We ran optB88-vdW//rev-vdW-DF2 on AlHF2_ads → AlHF_ads + F_ads on aluminum-terminated NiAl(100) (remark: this method puts whole depositions too far uphill) and found that its reaction energy with each species adsorbed separately is -0.02 eV.

We ran rev-vdW-DF2//r²SCAN+rVV10 on the reaction NH2* + H* → NH3(g) (recombinative desorption) at two neighbouring top atoms (In-NH2 and In-H) on H/InN(0001), with the reaction site excluded from the H coverage (75% H coverage of the top-layer atoms, lateral cell area 1.30 nm²) (remark: not checked against measurements; a structure isn't fully relaxed; its electronic state is in doubt; the surface rearranged as it relaxed) and found that its pre-desorption reaction energy (to adsorbed products) is -0.33 eV and its energy of desorption of the gaseous product is 1.25 eV.

When the CH2CN* → CHCN* + H* step on a η2-CuAl(001) slab with Al/Cu termination, Miller indices referred to axes b < c < a is calculated with RPBE//rev-vdW-DF2 (remark: not checked against measurements), the reaction energy with each species adsorbed separately is 0.43 eV.

When the reaction cyclo[C(CH3)(SiI2)CHCHCHCH]* → cyclo[C(CH3)(SiI)CHCHCHCH]* + I* on Si-terminated ZrSi2(021) (axes c < a < b) is calculated with optB88-vdW//rev-vdW-DF2 (remark: not checked against measurements), the reaction energy with each species adsorbed separately is -0.98 eV.

We ran HSE06-D3(BJ)//r²SCAN+rVV10 with a CCSD(T) cluster correction on the reaction O-SiH3* + OH → O-SiH2* + H2O (hydrogen abstraction by a radical; following O-H* + SiH3(NiPr2) → O-SiH3* + HNiPr2; the grafted Si is bonded to one O of the surface) on α-cristobalite SiO2(101) with 4.9 single silanols per nm² (1.63 nm² cell) (remark: not checked against measurements) and found that its reaction energy from separated reactants to separated products is -1.14 eV, its reaction energy ΔEr before product desorption, referenced to the separated reactants is -1.72 eV and its volatile by-product desorption energy is 0.58 eV.

We ran PBE0-D3(BJ) on r²SCAN+rVV10 geometries on the reaction As-As + H2 → As-H + H-As of one molecule with one As-As bond in amorphous As2Se3 (mean over 2 typical bonds) (remark: the same calculation in r2SCAN+rVV10 missed its lab check on reaction energies; a learned potential made the glass; many such bonds gave no path) and found that its ΔrE relative to the infinitely separated molecule and glass, negative if exoergic is 0.32 eV.

When the reaction cyclo[CCCHCHCH]* → CHCHCHCC* on Al-terminated Ni2Al3(10-11) is calculated with r²SCAN+rVV10//rev-vdW-DF2 (remark: not checked against measurements), the reaction energy with each species adsorbed separately is 0.56 eV.

When the reaction Se-Se + H2 → Se-H + H-Se of one molecule with one Se-Se bond in amorphous GeSe2 (at one 2.34 Å bond picked as typical, with the attacked Se bonded to 1 Se and 1 Ge, and the leaving Se to 1 Se and 1 Ge at an angle of 102° to the bond) is calculated with rev-vdW-DF2 on r²SCAN+rVV10 geometries (remark: the same calculation in r2SCAN+rVV10 missed its lab check on reaction energies; a learned potential made the glass), the ΔrE relative to the infinitely separated molecule and glass, negative if exoergic is 0.34 eV.